Calculated properties

SrSnF$_{4}$ (R$\bar{3}$m), $\mathrm{S_{F}}$ center (next to 3 Sn and 1 Sr), 1 of 16 replaced by AM05 → total spin magnetic moment of the cell 1 μ_B, largest atomic spin magnetic moment 0.219 μ_B
PdCd$_{3}$ (Pm$\bar{3}$m) by PBEsol → D(E) averaged from about 0.4 eV below to about 0.4 eV above E$_{F}$ 0.322 states/eV per atom